Q: What does collision-limit rate theory on PW6B95-D3(BJ)//ωB97X-D3(BJ) give for the protolytic elimination of HCl from Nb(NH2)3Cl2 + NH3 to form Nb(NH2)4Cl in the gas phase (remark: the same calculation in ωB97M-V missed its lab check on rates; no saddle was found, and the real rate may be far lower; a second search found a slower path, over a saddle)?
A: The upper-bound log₁₀[k∞(100 °C)/(cm³ molec⁻¹ s⁻¹)] is -19.6, the upper-bound log₁₀[k∞(200 °C)/(cm³ molec⁻¹ s⁻¹)] is -17.5, the upper-bound log₁₀[k∞(300 °C)/(cm³ molec⁻¹ s⁻¹)] is -16.1 and the upper-bound log₁₀[k∞(400 °C)/(cm³ molec⁻¹ s⁻¹)] is -15.1.

Q: What does HSE06 give for the (La_Zr–H_i) defect complex in baddeleyite (ZrO2) (charge +1, spin 1/2, about C1 symmetry, nucleus: O with 1 O at 2.10 Å and 4 Zr at 2.22 to 2.45 Å, 2.1 Å from the atom with the most spin) (remark: a lower, rearranged state exists)?
A: The net p-electron spin within the atom's projector augmented-wave sphere is 0.387 electrons.

Q: What does rev-vdW-DF2 on r2SCAN+rVV10 geometries give for one NH3 molecule in Si-rich a-SiN:H with 13 at.% H (Si52N56H16 model) (at the bottleneck of one simulation cell, centered 1.72 Å from the nearest atom of the unperturbed glass, shortest guest–host contact N···Si 1.77 Å) (remark: not checked against measurements; the glass is a bond-switching model; bonds of the glass change; for the intact gas, which may also react with the glass; the gas reacts beyond the saddle; a lower path may be missing)?
A: The bottleneck energy of the easiest permeation path through the glass, relative to the permeant in vacuum is 3.45 eV and the diffusion energy barrier ΔE_diff (top of the easiest pathway through the glass, with the lowest-energy site as zero) is 1.58 eV.

Q: What does DD-PBE0 on r2SCAN geometries give for a single Sn interstitial in a-C:H with 36% H content (total charge +1, EF halfway between the band edges, sample mean over cells with the metal at each cell's lowest-energy site) (remark: not checked against measurements; the glass is a bond-switching model; charge or spin leaves the guest in some cells)?
A: The solution energy referenced to the isolated Sn atom is -0.08 eV.